DFT results

Calculations on orthorhombic ErZnF5 (space group Immm, No. 71) with r2SCAN (remark: 4f moments left out) yield a magnetic moment of 0.00 μB per atom.